First-principles data

ωB97X-D3(BJ) run on bimolecular gas-phase insertion step GeH2 + ZrCl4 → Zr(GeH2Cl)Cl3 finished: length of the first reactant's zirconium–chlorine bond undergoing reaction = 2.31 Å, Mayer bond order of the reacting Zr-Cl bond in the first reactant = 1.12, Hirshfeld charge q_Zr in reactant 1 = 0.63 e